According to DFT-PBEsol, hexagonal ordered Cr2Ga0.5Al0.5C [P-6m2] has a formation enthalpy of -0.22 eV per atom.
According to DFT-PBEsol, Ti4Nb4C5 [Cm] has a formation enthalpy of -0.72 eV per atom.
According to DFT-r2SCAN, orthorhombic ordered Sn0.25Ge0.25Si0.5O2 [Cmm2] (remark: doubtful: it includes the strain energy of another functional's geometry) has a formation enthalpy of -2.31 eV per atom.
According to PET-OMat-S (machine-learned potential), tetragonal cesium gold lutetium iodide (Cs2AuLuI6) [P4/mmm] has a formation enthalpy of -1.25 eV per atom.
At the DFT-r2SCAN level, rhombohedral titanium cobalt nickel silicide (TiCoNi3Si10) [R3m] (remark: doubtful: it includes the strain energy of another functional's geometry) shows a formation enthalpy of -0.35 eV per atom.
According to PW91, trigonal InGa2BN4 [P3m1] (remark: doubtful: it includes the strain energy of another functional's geometry) has a formation enthalpy of -0.07 eV per atom.
According to WC, tetragonal Cu-Ni compound CuNi [P4/mmm] has a formation enthalpy of 0.02 eV per atom.
According to SevenNet-l3i5 (machine-learned potential), Ru2PtCuAl [I4mm] has a formation enthalpy of -0.29 eV per atom.
At the PET-OMat-S (machine-learned potential) level, hexagonal ScV2N2Cl [P-6m2] shows a formation enthalpy of -1.12 eV per atom.
At the SevenNet-l3i5 (machine-learned potential) level, ScHf3Al12 [P4mm] shows a formation enthalpy of -0.42 eV per atom.
At the MACE-MPA-0 (machine-learned potential) level, trigonal ZnGePAs [P3m1] shows a formation enthalpy of -0.18 eV per atom.
According to PBE+D3(BJ), hexagonal TlGaSeTe [P-6m2] has a formation enthalpy of -0.24 eV per atom.